Calculated properties

Crystal; Symmetry; System; Theory; Remark; Result
pristine Mo(110) after an uptake of 3.6 H atoms nm⁻²; -; recoil ejection of H from the surface, kick along the outward normal to the H atom, which has 3 H-Mo bonds to the surface and is outermost, 0.84 nm² cell at 0 K, one trajectory after a recoil of 3.306 eV; r2SCAN molecular dynamics; -; "max. H restoring force 1.96 eV/Å; displacement of H along the outward surface normal at the maximum restoring force 0.98 Å; polar emission angle as the H comes clear of the surface 19 deg; lateral kinetic energy of the H atom as it clears the surface 0.02 eV; kinetic energy Ek of the slab as the hydrogen atom comes free of the surface 0.01 eV; maximum slab-atom displacement d_max as the H clears the surface 0.05 Å"
Pd/Ni(100) (single adatom); -; -; r2SCAN+rVV10; this method missed its lab check on barriers; lowest hopping diffusion barrier 0.773 eV
β-carborundum; -; Ag incorporated on the Si sublattice, 3C polytype, charge -2, spin 1/2, about C3v symmetry, nucleus: Ag with 4 C at 2.15 to 2.16 Å, part of the defect, 2.16 Å from the atom with the most spin; PBEsol on HSE06 geometries; a mean over unlike nuclei or directions; integrated spin magnetization in the atom's Voronoi volume 0.170 electrons
amorphous ZrF4; -; ligand transfer F* + Si(CH3)4 → CH3* + SiF(CH3)3, which hands CH3 to a top Zr atom (originally bonded to 6 F), 1.39 nm² cell; transition-state theory on rev-vdW-DF2//r2SCAN+rVV10; "r2SCAN+rVV10 missed its lab check on barriers; one site of one small amorphous model"; "log10 k (k in s⁻¹) at 150 °C, starting from the adsorbed state -7.7; log10 k (k in s⁻¹) at 250 °C, starting from the adsorbed state -4.1; log10 k (k in s⁻¹) at 350 °C, starting from the adsorbed state -1.6"
gas-phase ligand exchange Ru(Me-amd)2(CO)2 + AlCl3 → Ru(Me-amd)Cl(CO)2 + Al(Me-amd)Cl2; -; Me-amd: N,N'-dimethylacetamidinate; ωB97X-D3(BJ); -; "singlet TS entropy with respect to the isolated reactants (step 1 of 2, 298 K, 1 bar) -216.4 J/(mol K); ΔE_ZPE (separated reactants → transition state of singlet step 1 of 2) 9.5 kJ/mol"
monoclinic zirconium oxide; -; H–Cl defect pair (H_{i}–Cl_{O}), charge -1, spin 1/2, on the O site with 3 Zr at a mean 2.09 Å, about C1 symmetry, nucleus: Zr with 7 O at 2.05 to 2.34 Å and 1 Cl at 3.28 Å, 4.02 Å from the atom with the most spin; DD-PBE0 on HSE06 geometries; -; integrated spin magnetization in the atom's Voronoi volume 0.028 electrons
β-Si3N4(0001) surface bearing 6.0 NH2 and 6.0 NH per nm², with 5.3 HF per nm² adsorbed; -; removal of one surface atom as NH3(g), 1.50 nm² cell; r2SCAN+rVV10; "not checked against measurements; an upper bound"; ΔE_removal at the most favorable site found, with any ligands drawn from the surface 0.46 eV
ordered Hf0.5Zr0.5O2; Pc; oxygen divacancy (Va_{O}–Va_{O}), on the O site with 2 Hf + 1 Zr neighbours at a mean 2.11 Å and the O site with 2 Hf + 2 Zr neighbours at a mean 2.19 Å, net spin 0 μB at charge -2 and 1 μB at charge -3; r2SCAN; "one charge is never the lowest (negative U); one charge would lose its carrier to a band; the host also self-traps holes; such values missed their lab check"; luminescence band width at 0 K for capture of a hole by the defect with charge -3 0.47 eV
Re; P63/mmc; La migration by the vacancy mechanism, on Re's site, paired with a vacancy of Re; RPBE on r2SCAN geometries; "the same calculation in r2SCAN missed its lab check on differences between solutes; may not be converged with the cell's size"; "diffusion activation energy at the equilibrium vacancy concentration 3.71 eV; activation energy of diffusion at a fixed vacancy concentration 0.58 eV"
Ru(0001) with hcp-site O at one-quarter-monolayer coverage in a (2×2) arrangement; -; "band of the Ru-F stretch of F bonded to Ru and W (mixed with the skeletal bend at W bonded to five F and O; 2 modes per cell) at the reacting site after the step WF6 → WF5* + F*, 1.0 nm² cell"; PBEsol; "not checked against measurements; the product may have lower forms"; IR intensity per cell from the dynamic dipole normal to the surface 1.5 km/mol
the reaction CH2CN* → CHCN* + H* on Ni/Si-terminated NiSi(010) (axes b < a < c); -; -; RPBE//rev-vdW-DF2; not checked against measurements; reaction energy with each species adsorbed separately 0.34 eV
HfOF2 in amorphous form; -; reaction Hf(NMe2)3* + F* → Hf vacancy + HfF(NMe2)3(g) at a top Hf atom (originally bonded to 6 F), 1.39 nm² cell; HSE06-D3(BJ)//r2SCAN+rVV10; "not checked against measurements; one site of one small amorphous model"; energy to desorb the etch product 3.37 eV
trinickel aluminide (Ni3Al); Pm-3m; L12 structure, in shear on (111) along [11-2], other stresses relaxed; PBEsol; -; "lowest Christoffel eigenvalue ρv² over all propagation directions at 7% shear strain 32.9 GPa; lowest Christoffel eigenvalue ρv² over all propagation directions at 10.5% shear strain 21.0 GPa"
monoclinic HfO2; P21/c; Sc on Hf's site next to interstitial Cu, net spin 1 μB at charge -1 and 0 μB at charge -2; r2SCAN; "one charge is never the lowest (negative U); such values missed their lab check"; "Franck–Condon energy EFC in final charge state -1, from the ground-state geometry of initial charge state -2 0.92 eV; Huang–Rhys factor for lattice relaxation after the charge-state change -2 → -1, evaluated in charge state -1 26; effective phonon frequency ħΩ for charge state -1 in the -1/-2 configuration coordinate diagram 28 meV; Franck–Condon energy EFC in final charge state -2, from the ground-state geometry of initial charge state -1 0.83 eV; Huang–Rhys factor for lattice relaxation after the charge-state change -1 → -2, evaluated in charge state -2 22; effective phonon frequency ħΩ for charge state -2 in the -1/-2 configuration coordinate diagram 29 meV"
amorphous In2O3; -; "In atom (bonded to 5 O and 1 H; to 5 O without the defect; 2.18 Å from the defect) at an O vacancy with one H 2.5 Å away (charge -1; as H on metal; the missing O was bonded to 3 In; the metals nearest to the vacant site are In at 1.7 Å, In at 2.0 Å, In at 2.5 Å, In at 3.3 Å and In at 4.0 Å)"; r2SCAN; "not checked against measurements; a learned potential made the glass; it may ionize in a larger cell; metals trap two of the electrons, and in HSE06 such forms are almost never as stable as charge +1; without the cell's charged background, about 0.2 eV higher per unit of positive charge; with the core hole its sign may differ"; "In 1s binding energy shift in the initial-state approximation, relative to the In mean in the pristine film -0.06 eV; In 1s binding energy shift in the initial-state approximation, relative to the same atom without the defect 0.10 eV"
indium zinc oxide (amorphous, 1 In per 2 Zn); -; "O atom (of a hydroxyl; neighbours In at 2.09 Å (which has 5 O), In at 2.17 Å (6 O); H at 0.980 Å; 0.98 Å from the defect) at interstitial H (charge +1; as a hydroxyl; nearest metals Zn at 2.3 Å, In at 2.6 Å, In at 2.8 Å, In at 2.9 Å and Zn at 3.2 Å), 1 eV broadening, energy scale calibrated to ZnO's measured peak"; r2SCAN with a full core hole; "such values missed their lab check; a learned potential made the glass"; "O K-edge absorption threshold (taken at a cross-section of 0.25 Mb) 533.16 eV; O K-edge XAS centroid (528–548 eV) 539.08 eV; location of the 1st of 2 maxima in the O K-edge absorption cross-section 536.1 eV; O K-edge absorption peak energy (2nd of 2 peaks) 538.9 eV"
the gas-phase abstraction Rh(EtCp)(CO)2 + F → Rh(cyclo[C(CHCH3)CHCHCHCH])(CO)2 + HF; -; -; r2SCAN-D4//ωB97X-D3(BJ); the same calculation in ωB97M-V missed its lab check on transition metals' reaction enthalpies; enthalpy change of the reaction at 298 K -213.6 kJ/mol
MgZnO2 (Pmc21) with In on 3.12% of the Zn sites (6.6×10²⁰ cm⁻³); -; ordered alloy, periodic array of neutral dopants, at the undoped r2SCAN lattice, site symmetry m; r2SCAN; not checked against measurements; "mean NN distance dNN of In 2.074 Å; shortest nearest-neighbour bond length at the indium atom 2.063 Å; longest In nearest-neighbor bond length 2.090 Å; magnitude of the In off-centring from the lattice site 0.05 Å; average distance from the original host atom to its nearest neighbors before substitution 1.982 Å"
antipolar HfO2 (orthorhombic, Pbca, No. 61) with cation-site occupancies of 6.25% Y and 6.25% Gd and a compensating O-site vacancy fraction of 3.12%; -; stress-free, one quasi-random Hf28Y2Gd2O62 cell; HSE06 on r2SCAN+rVV10 geometries; "not checked against measurements; 4f levels left out"; "highest occupied electronic level measured from that of the polar Pca2_1 structure, with energies lined up at the anions -0.05 eV; conduction-band offset relative to the polar Pca21 phase (anion-aligned) 0.31 eV"
the aqueous conversion of [Pt(C6H5N3)(OH)4(H2O)] (octahedral, singlet, ligand bound by 1 ring N, protonated at ring N) to [Pt(C6H4N3)(OH)3(H2O)2] (octahedral, singlet, ligand bound by 1 ring N); -; "balanced by liquid water; ligand, in any protonation state: benzotriazole"; LC-ωPBE-D3(BJ)/SMD//B3LYP-D4 with no outer waters; not checked against measurements; change in standard Gibbs free energy at 25 °C 8.4 kJ/mol
aqueous species Zn(C3H4N2)2(OH)(H2O)2⁺; -; "trigonal bipyramidal, singlet, ligand bound by 2 ring N, protonated at ring N ×2; ligand, in any protonation state: pyrazole"; B3LYP-D4/C-PCM with no outer waters; -; "oxygen–hydrogen bond length for the most positive hydrogen 0.971 Å; ZPE 542.4 kJ/mol; CN_Zn 5"
amorphous In-Ga-Zn oxide (In:Ga:Zn = 5:1:6); -; "In atom (with a share of the trapped electrons; neighbours O at 2.10, 2.15, 2.18 and 2.58 Å; nearest metal Zn at 2.65 Å; 4.13 Å from the defect) at interstitial H (charge -1; as a hydroxyl; nearest metals Zn at 2.5 Å, Zn at 2.6 Å, Ga at 2.6 Å, Zn at 2.7 Å and Zn at 3.0 Å)"; HSE06 ΔSCF on r2SCAN geometries; "not checked against measurements; a learned potential made the glass; it may ionize in a larger cell; metals trap two of the electrons, and in HSE06 such forms are almost never as stable as charge +1; includes a lasting rearrangement of the glass; without the cell's charged background, about 0.2 eV higher per unit of positive charge"; indium 3d core-level binding energy minus its mean value in the film without defects -0.24 eV
Hf0.25Zr0.75O2:Al (12.5 cat%) in the monoclinic P21/c phase with compensating V_O on 3.12% of sites; -; stress-free, one quasi-random Zr21Hf7Al4O62 cell; HSE06; not checked against measurements; calculated bandgap energy (counting any defect levels) 5.30 eV
RuTi; Pm-3m; dissolved Fe, rich limits set by the pure elements or spontaneous vacancies, ignoring other compounds; RPBE on r2SCAN geometries; "the same calculation in r2SCAN missed its lab check; this route is in doubt"; "equilibrium Ea for Ru-vacancy-assisted diffusion from the ground-state site, Ru-rich 6.98 eV; equilibrium activation energy for diffusion by the Ti vacancy mechanism, relative to its most stable site (Ru-rich limit) 4.48 eV; equilibrium activation energy for diffusion by the Ru vacancy mechanism, relative to its most stable site (Ti-rich limit) 4.91 eV; equilibrium Ea for Ti-vacancy-assisted diffusion from the ground-state site, Ti-rich 8.34 eV"
amorphous Ga-Zn oxide (Ga:Zn = 5:1); -; O atom (bonded to 2 Ga and 1 Zn at 1.80 to 1.93 Å), defect-free, quenched sample 6; r2SCAN; "such values missed their lab check; a learned potential made the glass"; "C_Q(¹⁷O) 4.91 MHz; asymmetry parameter η of the electric field gradient tensor 0.27"
F/Pd(111) with 22.9 F atoms nm⁻² adsorbed on the originally clean surface; -; reaction 1/2 F2(g) → F(surface), 0.79 nm² cell; RPBE//r2SCAN+rVV10; "r2SCAN+rVV10 missed its lab check; a rebuilt layer, which a real surface needn't reach; r2SCAN+rVV10's magnetism here may be an artefact"; "mean ΔE_rxn from zero up to this coverage -1.57 eV; mean reaction energy between 15.3 nm⁻² and this coverage -1.33 eV"
the reaction CHCHCC* → C2H2* + C2* on Al/Cu-terminated η2-CuAl(001) (axes b < c < a); -; -; harmonic transition-state theory on RPBE//rev-vdW-DF2; -; "log10(k1/s⁻¹), forward step, T = 200 °C -1.3; log10(k1/s⁻¹), forward step, T = 300 °C 1.1; log10(k1/s⁻¹), forward step, T = 400 °C 2.8; log10 of the reverse rate coefficient in s⁻¹ per surface site at 300 °C, for unit coverages of the reacting species 5.0"
monoclinic HfO2(010) sandwiched between Pt(111) electrodes; -; "Hf atom (bonded to 7 O at 2.03 to 2.57 Å; bonded to the added O; 2.9 Å into the monoclinic HfO2(010) from the electrode's outer plane) at interstitial O (1.9 Å into the monoclinic HfO2(010) from the electrode's outer plane) in a stack"; PBEsol ΔSCF on r2SCAN geometries; "atoms' shifts narrowly missed their lab check; one small model of the interface; the oxide's binding energies are probably too high"; offset of the solid's Fermi-referenced Hf 4f binding energy from the vacuum-referenced Hf 4f ionization energy of gaseous HfF4 -9.33 eV
diamond (carbon); -; substitutional vanadium dopant, net spin 1 μB at charge 0 and 2 μB at charge -1; DD-r2SCAN; such values missed their lab check; "Franck–Condon energy EFC in final charge state 0, from the ground-state geometry of initial charge state -1 0.05 eV; Huang–Rhys factor for lattice relaxation after the charge-state change -1 → 0, evaluated in charge state 0 0.59; effective phonon frequency ħΩ for charge state 0 in the 0/-1 configuration coordinate diagram 87 meV; Franck–Condon energy EFC in final charge state -1, from the ground-state geometry of initial charge state 0 0.05 eV; Huang–Rhys factor for lattice relaxation after the charge-state change 0 → -1, evaluated in charge state -1 0.61; effective phonon frequency ħΩ for charge state -1 in the 0/-1 configuration coordinate diagram 89 meV"
amorphous In-Ga oxide (In:Ga = 1:2); -; "Ga atom (bonded to 4 O; 2.84 Å from the defect) at interstitial H (charge +1; as a hydroxyl; nearest metals Ga at 2.4 Å, In at 2.8 Å, Ga at 2.8 Å, In at 3.0 Å and Ga at 3.1 Å)"; r2SCAN; "such values missed their lab check; a learned potential made the glass"; "⁷¹Ga NMR quadrupolar coupling parameter C_Q 18.9 MHz; asymmetry parameter η of the electric field gradient tensor 0.22"
bare Ge(100), with buckled dimers (p(2×2)); -; gain peak (mostly the wag of CH2 bonded to C and N) in the infrared difference spectrum (after less before, reacting groups only, field normal to the surface, 20 cm-1 line width) of the step Hf(NEtMe)4 → Hf(NEtMe)3* + NEtMe*, 1.3 nm² cell; r2SCAN+rVV10; "not checked against measurements; the product may have lower forms"; increase in infrared intensity per cell (equivalent single line of the same height) 5.5 km/mol
gallium zinc oxide (amorphous, 2 Ga per 1 Zn); -; "O atom (bonded to 2 Ga and 2 Zn; 3.64 Å from the defect) at interstitial H (charge -1; as H on metal; nearest metals Ga at 1.6 Å, Zn at 2.1 Å, Zn at 2.8 Å, Ga at 2.9 Å and Zn at 3.5 Å)"; HSE06 on r2SCAN geometries; "such values missed their lab check; a learned potential made the glass; usually not the lowest form at this charge; includes a lasting rearrangement of the glass"; C_Q(¹⁷O) 3.25 MHz